DFT results

* rutile O2Sn, In–In complex (InSn–InSn), in its lowest form at each charge: HSE (remark: the supercell may bias an open shell's anisotropy; not checked against measurements) change in formation energy at a hydrostatic volume change of -1.5% (charge -1, Fermi level at the valence band top) 196 meV, change in formation energy at a hydrostatic volume change of +1.5% (charge -1, Fermi level at the valence band top) -192 meV, change in formation energy at -2% biaxial strain in the (001) plane (charge -1, Fermi level at the valence band top) 299 meV, change in formation energy at +2% biaxial strain in the (001) plane (charge -1, Fermi level at the valence band top) -269 meV, change in formation energy at -1% strain under uniaxial stress along [100] in the most favourable orientation (charge -1, Fermi level at the valence band top) 28 meV, change in formation energy at +1% strain under uniaxial stress along [100] in the most favourable orientation (charge -1, Fermi level at the valence band top) -31 meV
* surface reaction Al(C2H5)* + H* = Al* + C2H6* on the Al/Ru-terminated (110) facet of RuAl: optB88-vdW//rev-vdW-DF2 (remark: the same calculation in rev-vdW-DF2 missed its lab check) activation barrier from the separately adsorbed reactants 1.69 eV
* amorphous Ga-Zn-O with Ga:Zn = 1:1, Ga atom (bonded to 4 O; 3.66 Å from the defect) at interstitial H (charge -1; as H on metal; nearest metals Zn at 1.6 Å, Zn at 1.6 Å, Ga at 2.7 Å, Ga at 3.0 Å and Ga at 3.4 Å): r²SCAN (remark: not checked against measurements; a learned potential made the glass; usually not the lowest form at this charge; includes a lasting rearrangement of the glass; without the cell's charged background, about 0.2 eV higher per unit of positive charge; with the core hole its sign may differ) initial-state Ga 1s binding-energy shift (relative to its element's mean in the defect-free film) -0.35 eV, initial-state Ga 1s binding-energy shift (relative to the same atom without the defect) -0.17 eV
* RuO2(110)-supported Ni_4 cluster (bare support), lowest heaped or upright form: GGA-PBEsol (remark: the slab's magnetism may be an artefact) shortest Ni-Ni distance within the cluster 2.22 Å, shortest distance to a surface O atom 1.82 Å, net Bader charge on the cluster 1.26 e, net Hirshfeld spin moment on the cluster 3.1 μB, adhesion energy against the free cluster frozen in this shape (positive if bound) 7.72 eV